1. CrB-type NiB, substitutional Co on the Ni site (CoNi), 1 out of 12: DFT-PBEsol density of states within about 0.4 eV of the Fermi level 0.319 states/eV per atom
2. hexagonal BaGe3 (space group P63/mmc, hexagonal), (10-11)-oriented surface, film 11.5 angstroms in thickness: PBEsol+D3(BJ) work function 3.62 eV
3. monoclinic Ga5P4As (space group Cm, monoclinic), (010)-oriented surface, film 3.9 angstroms in thickness: DFT-PBE mean distance to the nearest neighbour 2.324 Å, distance between the film's outermost nuclei 2.768 Å, shortest distance between two atoms 2.308 Å
4. trigonal GaAlNAs (space group P3m1, trigonal), (11-20)-oriented surface, film 8.8 angstroms in thickness: DFT-PBEsol surface energy 0.03 J/m²
5. tetragonal Hf2ZrTiO8 (space group I-4, tetragonal): DFT-PBEsol lattice constant a 4.999 Å, lattice constant c 10.32 Å
6. rutile-type RuO2, (001)-oriented surface, film 4.6 angstroms in thickness: DFT (r2SCAN) surface energy 2.30 J/m²
7. rhombohedral LaScH4 (space group R-3m, rhombohedral), neutral missing Sc atom (VSc), 24-atom supercell, referenced to the pure elements: DFT-PBE defect formation energy 3.31 eV
8. trigonal Si4Ge3Sn (space group P3m1, trigonal): DFT (r2SCAN) volume 22.8 Å³ per atom
9. Hf2ZrNbN4 (space group Cmmm), F substituting for N (next to 4 Hf, 1 Nb and 1 Zr), 1 in 16: DFT (r2SCAN) density of states within about 0.4 eV of the Fermi level 0.326 states/eV per atom
10. beta-Ga2O3 (space group C2/m, monoclinic), (001)-oriented surface, film 11.3 angstroms in thickness: DFT (LDA) ionization potential 7.13 eV
11. orthorhombic PbTi3O8 (space group Cmmm, orthorhombic), neutral missing Ti atom (VTi) (site 1 of 2), 24 atoms/cell: WC net spin moment of the cell 4 μB, largest spin moment on one atom 0.601 μB
12. tetragonal LaSH (space group P4/nmm, tetragonal), (100)-oriented surface, film 8.1 angstroms in thickness: revPBE+D3(BJ) ionization potential 3.96 eV
13. SnGeC2, ultrathin sheet: hybrid DFT (HSE06) ionization potential 5.08 eV
14. orthorhombic TiGeO4 (space group Cmmm, orthorhombic), (010)-oriented surface, film 13.0 angstroms in thickness: DFT (r2SCAN) electron affinity 6.36 eV
15. monoclinic Al6P2As3Sb (space group Cm, monoclinic): DFT (LDA) hole mass (harmonic mean over directions) 0.307 m_e
16. β-Si3N4 (space group P63/m, hexagonal), substitutional O on the N site (ON) (site 2 of 2), 1 out of 16: DFT-PBE lattice constant a 7.711 Å, lattice constant c 2.948 Å, mean distance from the doped site to its 3 nearest neighbours 1.830 Å, change in volume per atom 1.114 %